Calculated properties

compound & space group & method & result \\
\hline
Ag2In2TeS3 & C2 & HSE06 & HSE06 hole complexity factor 0.9; HSE06 hole effective mass along the lightest direction 0.52 mₑ; largest principal hole effective mass (HSE06) 1.02 mₑ; min[E$_{VB1}$(k) − E$_{VB2}$(k)] for the top two valence bands near the VBM (HSE06) 0.08 eV; assured N$_{v}$*K* for holes (HSE06) 0.9; assured hole DOS mass m$_{dh}$ calculated with the HSE06 hybrid functional 0.68 mₑ \\
ordered MgSe$_{0.2}$S$_{0.8}$ & #139 & HSE06 & calculated E$_{g}$ 3.53 eV \\